DFT results

A surface Co atom (bonded to 9 Co, and to 2 O of the adsorbate; 0.3 Å above the adsorbate-free surface's top heavy atom) beside the adsorbed product of the step O2 → O* + O* (O2 dissociates at its O-O bond) on bare Co(0001) (coverage 1.19 per nm²) was studied in RPBE ΔSCF on r²SCAN+rVV10 geometries (remark: its calibration, in a metal, may not carry over; the product may have lower forms; about the mean of a spin-split line), where its core-level Co 2p3/2 binding energy (from the Fermi level, calibrated to one measured line) equals 778.30 eV.